Simulation summary

glassy Se42.2As32Te25.8 by r2SCAN+D3 (remark: a learned potential made the glass) -> formation energy E_f 0.0271 eV/atom
glassy Ta2O5-ZrO2-Al2O3 (33.1 mol% Ta2O5 and 17.3 mol% Al2O3, balance ZrO2) by DFT (r2SCAN) (remark: a learned potential made the glass) -> static k value 18.1
amorphous Nb34Zr30Y20Sc16 oxide by r2SCAN+rVV10 (remark: a learned potential made the glass) -> dens. 5.007 g cm⁻³, Young's modulus 105 GPa, average cation coordination 6.33, average nearest-neighbor bond length 2.125 Å, ΔEf -3.43 eV/atom
glassy SiO2-P2O5-Al2O3 (18.8 mol% P2O5 and 6.3 mol% Al2O3, balance SiO2) by r2SCAN+rVV10 (remark: a learned potential made the glass) -> dens. 2.311 g cm⁻³, Young's modulus 58.0 GPa, average cation coordination 4.03, average nearest-neighbor bond length 1.610 Å, ΔEf -2.77 eV/atom
glassy Al2O3-SiO2-B2O3 (37.9 mol% Al2O3 and 5 mol% B2O3, balance SiO2) by r2SCAN+rVV10 (remark: a learned potential made the glass) -> dens. 2.611 g cm⁻³, Young's modulus 90.2 GPa, average cation coordination 4.15, average nearest-neighbor bond length 1.710 Å, ΔEf -3.02 eV/atom
glassy Se71Ge29 by DFT (r2SCAN) (remark: a learned potential made the glass) -> static k value 7.41
glassy La0.45Si0.4Al0.15O0.9N0.53 by DFT (r2SCAN) (remark: a learned potential made the glass) -> formation energy E_f -2.588 eV/atom
glassy Si0.88Zr0.12O0.38N1.08 by DFT (r2SCAN) (remark: a learned potential made the glass) -> static k value 9.48
amorphous Ta75Nb15Al10 oxide by r2SCAN with HSE06's shift (remark: a learned potential made the glass) -> theoretical Tauc band gap 4.55 eV, index of refraction at 633 nm 2.086
glassy S64Ge36 by r2SCAN+D3 (remark: a learned potential made the glass) -> theoretical band gap excluding tail states 2.21 eV
glassy SiO2-doped Y2O3 (18.2 mol% SiO2) by r2SCAN+rVV10 (remark: a learned potential made the glass) -> dens. 4.931 g cm⁻³, Young's modulus 107 GPa, average cation coordination 5.99, average nearest-neighbor bond length 2.247 Å, ΔEf -3.75 eV/atom
glassy SiO2-Ta2O5-TiO2 (17.6 mol% Ta2O5 and 8.2 mol% TiO2, balance SiO2) by a learned potential -> dens. 3.656 g cm⁻³, number density (ρN) 63.26 atoms/nm³, mean coordination of the cations 4.373
glassy Al2O3-SiO2-MgO (37.9 mol% Al2O3 and 19.3 mol% MgO, balance SiO2) by r2SCAN with HSE06's shift (remark: a learned potential made the glass) -> theoretical Tauc band gap 5.84 eV, index of refraction at 633 nm 1.596
glassy Ge41Te27Sb19Se13 by DFT (r2SCAN) (remark: a learned potential made the glass) -> static k value 28.4
glassy SiO2-BaO (45 mol% BaO, balance SiO2) by r2SCAN+rVV10 (remark: a learned potential made the glass) -> dens. 4.076 g cm⁻³, Young's modulus 52.6 GPa, average cation coordination 5.56, average nearest-neighbor bond length 2.331 Å, ΔEf -3.18 eV/atom
glassy Si0.51C0.28N0.15H0.06 (2.191 g/cm3) by r2SCAN+rVV10 (remark: a learned potential made the glass) -> Young's modulus 135 GPa, average nearest-neighbor bond length 1.933 Å, ΔEf -0.0249 eV/atom, scalar pressure -7.1 GPa
amorphous As33Te67 by r2SCAN with HSE06's shift (remark: a learned potential made the glass; this method failed a lab check: Tauc gap, between like materials) -> theoretical Tauc band gap 0.712 eV
glassy TiO2-HfO2-Ta2O5 (28.4 mol% HfO2 and 9.3 mol% Ta2O5, balance TiO2) by DFT (r2SCAN) (remark: a learned potential made the glass) -> static k value 25.4
amorphous As40Sb18Se29S13 by r2SCAN with HSE06's shift (remark: a learned potential made the glass) -> index of refraction at 1550 nm 3.344
glassy Ga2O3-Ta2O5 (50 mol% Ta2O5, balance Ga2O3) by DFT (r2SCAN) (remark: a learned potential made the glass) -> static k value 13.7
glassy SnO2-Al2O3-In2O3-SiO2 (22.9 mol% SiO2, 15.3 mol% Al2O3 and 12.1 mol% In2O3, balance SnO2) by DFT (r2SCAN) (remark: a learned potential made the glass) -> static k value 11.7
glassy C0.45Si0.39H0.16 (2.368 g/cm3) by r2SCAN+rVV10 (remark: a learned potential made the glass) -> Young's modulus 195 GPa, average nearest-neighbor bond length 1.907 Å, ΔEf 0.143 eV/atom, scalar pressure -7.6 GPa
glassy Al2O3-ZrO2-SiO2 (19.7 mol% ZrO2 and 16.4 mol% SiO2, balance Al2O3) by r2SCAN with HSE06's shift (remark: a learned potential made the glass) -> theoretical Tauc band gap 5.74 eV, index of refraction at 633 nm 1.713
amorphous Sn29In28Zr25Ga18 oxide by DFT (r2SCAN) (remark: a learned potential made the glass) -> static k value 15.7
glassy Si0.63Al0.37O0.83N0.65 by DFT (r2SCAN) (remark: a learned potential made the glass) -> static k value 7.64
glassy Ta2O5-HfO2-SiO2-SrO (33.3 mol% HfO2, 11.6 mol% SiO2 and 10.1 mol% SrO, balance Ta2O5) by r2SCAN with HSE06's shift (remark: a learned potential made the glass) -> theoretical Tauc band gap 4.90 eV, index of refraction at 633 nm 2.010
glassy Bi2O3-ZrO2-HfO2-TeO2 (28.6 mol% ZrO2, 14.3 mol% Bi2O3 and 6.9 mol% HfO2, balance TeO2) by r2SCAN with HSE06's shift (remark: a learned potential made the glass) -> theoretical Tauc band gap 3.75 eV, index of refraction at 633 nm 2.134
glassy Zn0.58In0.42O1.21 by DFT (r2SCAN) (remark: a learned potential made the glass) -> static k value 14.4
glassy SiO2-B2O3-Y2O3 (22.7 mol% B2O3 and 7.1 mol% Y2O3, balance SiO2) by r2SCAN+rVV10 (remark: a learned potential made the glass) -> dens. 2.472 g cm⁻³, Young's modulus 53.0 GPa, average cation coordination 3.90, average nearest-neighbor bond length 1.672 Å, ΔEf -2.90 eV/atom
glassy Al0.55Si0.45O1.46N0.18 by DFT (r2SCAN) (remark: a learned potential made the glass) -> formation energy E_f -2.777 eV/atom
glassy La0.58Al0.42O1.5 by DFT (r2SCAN) (remark: a learned potential made the glass) -> static k value 18.8
glassy Ge44Se33S23 by r2SCAN+rVV10 (remark: a learned potential made the glass) -> dens. 4.118 g cm⁻³, Young's modulus 27.5 GPa, ⟨CN⟩ 2.85, average nearest-neighbor bond length 2.390 Å, ΔEf -0.179 eV/atom